First-principles data

Within HISS, a (1 1 0)-oriented surface of Sn₂PbS₂Se in Cmc2₁ (17.0 Å thin film) (remark: doubtful: the cells may differ in a second way, such as a distortion that only some of them made, so their differences needn't come from the stated change) is found to have an ionization energy of 5.09 eV.
A (1 0 0)-oriented surface of PdV₄ in Fmmm (9.2 Å thin film) was studied in HSEsol, where its theoretical band gap equals 0.00 eV.
Within DFT-PBEsol, MgNi5 in Cmmm (remark: without LO-TO splitting) is found to have a top optical phonon of 362 cm-1.
Within DFT-PBEsol, a neutral S antisite on the Se site (S_Se) (next to 4 Zn) in Zn₅HgS₄Se₂ in P1 (relative to the pure elements, supercell of 24 atoms) is found to have a defect formation energy of -0.22 eV.